Crystal	Space group	Method	Average volume per atom [Å³/atom]
MgZn4SSe4	No. 119	vdW-DF3-opt2	23